Computed values

At the optB88-vdW level, IrIn2 (Fm-3m) (remark: doubtful: it includes the strain energy of another functional's geometry) shows an energy of formation of -0.09 eV per atom.

According to PET-OMAD-S (machine-learned potential), InAlGa2P2Sb2 (P1) has an energy of formation of -0.22 eV per atom.

At the DFT (LDA) level, TaNbMo2 (P4/mmm) (remark: doubtful: it includes the strain energy of another functional's geometry) shows an energy of formation of -0.14 eV per atom.

At the TM level, MgTiNi (P4/nmm) (remark: doubtful: it includes the strain energy of another functional's geometry) shows an energy of formation of -0.21 eV per atom.

At the WC level, Ba5Nb4O15 (P-3m1) (remark: doubtful: it includes the strain energy of another functional's geometry) shows an energy of formation of -3.01 eV per atom.

According to DFT-r2SCAN, Ta4InSe4S4 (F-43m) has an energy of formation of -1.02 eV per atom.

According to DFT-r2SCAN, BeZnCd2SeTe3 (Cm) has an energy of formation of -0.54 eV per atom.

At the DFT-r2SCAN level, YPtGa4 (Cmcm) shows an energy of formation of -0.71 eV per atom.

At the PET-OMat-S (machine-learned potential) level, UMoB4 (Cmmm) shows an energy of formation of -0.56 eV per atom.

At the DFT-HSE06 level, KAgReBr5Cl (P1) shows an energy of formation of -0.87 eV per atom.

According to DFT-r2SCAN, PdAu3In2 (C2/m) (remark: doubtful: it includes the strain energy of another functional's geometry) has an energy of formation of -0.21 eV per atom.

At the DFT-HSE06 level, BaY3Ru (Pmma) (remark: doubtful: it includes the strain energy of another functional's geometry) shows an energy of formation of -0.25 eV per atom.